At the DFT-r2SCAN level, NbAsBr (No. 8) (remark: doubtful: the cells may differ in a second way, such as a distortion that only some of them made, so their differences needn't come from the stated change) shows a density of states within about 0.4 eV of the Fermi level of 0.543 states/eV per atom.

According to DFT-PBEsol, rock-salt ScAs has a density of states within about 0.4 eV of the Fermi level of 0.153 states/eV per atom.

At the DFT-r2SCAN level, a substitutional Sn impurity at the Bi site (Sn(Bi)) in bismuth ruthenium oxide (BiRuO3) (No. 161) (substituted fraction x = 1/6) (remark: doubtful) shows a density of states within about 0.4 eV of the Fermi level of 0.557 states/eV per atom.

At the LAK level, Sn substituting for Sb in MnPtSb (F-43m) (1 in 8) shows a density of states within about 0.4 eV of the Fermi level of 0.327 states/eV per atom, a spin polarisation near the Fermi level of 37.19 %, a net spin moment of the cell of 32.67 μB and a largest spin moment on one atom of 4.184 μB.

According to DFT-PBEsol, a neutral interstitial H atom (H(i)) in strontium nitride (SrN2) (No. 139) (24-atom supercell) has a density of states within about 0.4 eV of the Fermi level of 0.498 states/eV per atom.

At the DFT-PBE level, a substitutional P impurity at the B site (P(B)) (site 4 of 4) in molybdenum chromium boride (MoCrB4) (No. 166) (12.5% P-doped) shows a density of states within about 0.4 eV of the Fermi level of 0.476 states/eV per atom.

At the DFT-PBEsol level, ordered In0.25Al0.75As (No. 139) shows a density of states within about 0.4 eV of the Fermi level of 0.407 states/eV per atom.

At the DFT-PBE level, a substitutional Zn impurity at the Hg site (Zn(Hg)) in Li-Mg-Pd-Hg compound LiMgPdHg (No. 216) (substituted fraction x = 1/8) shows a density of states within about 0.4 eV of the Fermi level of 0.337 states/eV per atom.

According to DFT-PBEsol, Zr2CS MAX phase has a density of states within about 0.4 eV of the Fermi level of 0.228 states/eV per atom.

At the DFT-PBE level, Si4Sn3Ge (Pm-3m) shows a density of states within about 0.4 eV of the Fermi level of 0.609 states/eV per atom and a highest zone-centre vibration of the computed cell of 243.5 cm⁻¹.

At the DFT-PBEsol level, neutral Fe on the Ni site (Fe(Ni)) in Fe-Ni compound Fe7Ni (No. 65) (32-atom supercell) shows a density of states within about 0.4 eV of the Fermi level of 1.018 states/eV per atom, a spin polarisation near the Fermi level of 2.15 %, a net spin moment of the cell of 69.05 μB and a largest spin moment on one atom of 2.440 μB.

According to DFT-PBE, neutral Mg on the Hf site (Mg(Hf)) in calcium magnesium hafnium phosphide (CaMgHf2P4) (No. 123) (64-atom supercell) has a density of states within about 0.4 eV of the Fermi level of 0.293 states/eV per atom.